Computed values

HfPt<sub>2</sub>S<sub>2</sub>Se<sub>4</sub> (space group C2/m), 2D sheet, 2 layers | rVV10 | CBM effective mass 0.57 m₀
YSc2H3I6 (space group Cm) | r2SCAN+D3(BJ) (remark: doubtful) | CBM effective mass 1.38 m₀
ordered Sr<sub>0.8</sub>Ca<sub>0.2</sub>S (space group I4/mmm) | BLYP (remark: doubtful) | CBM effective mass 0.44 m₀
B<sub>2</sub>NP (space group P-4m2) | PBEsol (remark: doubtful) | CBM effective mass 0.31 m₀
K<sub>4</sub>InCl<sub>5</sub> (space group I4/m) | SCAN+rVV10 | CBM effective mass 0.65 m₀
CsBr2F (space group P4/mmm) | HISS | CBM effective mass 0.45 m₀
ordered PbS<sub>0.5</sub>Se<sub>0.5</sub> (space group Fmmm) | PBEsol (remark: doubtful: the gap is so narrow that the bands may be inverted) | CBM effective mass 0.12 m₀
ordered WS<sub>1.5</sub>Te<sub>0.5</sub> (space group Cm) | LDA | CBM effective mass 0.49 m₀
SnZnS<sub>2</sub> (space group Cm), 2D sheet, 2 layers | LDA | CBM effective mass 0.35 m₀
ZnTaVO6 (space group Cm) | EV93 (remark: doubtful) | CBM effective mass 3.09 m₀
Cs<sub>2</sub>CaCl<sub>2</sub>I<sub>2</sub> (space group I4/mmm) | HSE06 | CBM effective mass 0.34 m₀
Ta<sub>2</sub>RuNiSn<sub>2</sub> (space group I-42d) | LAK | CBM effective mass 0.67 m₀
ordered Ta<sub>1.5</sub>Nb<sub>0.5</sub>O<sub>3</sub> (space group P-1) | r2SCAN (remark: doubtful) | CBM effective mass 2.25 m₀
SrCa2Te3 (space group P-3m1) | LDA | CBM effective mass 0.32 m₀
Pb₄CdTeSSe₃ (space group #6) | r2SCAN | CBM effective mass 0.18 m₀
BeZnS<sub>2</sub> (space group Pna2<sub>1</sub>) | SCAN+rVV10 (remark: doubtful) | CBM effective mass 0.46 m₀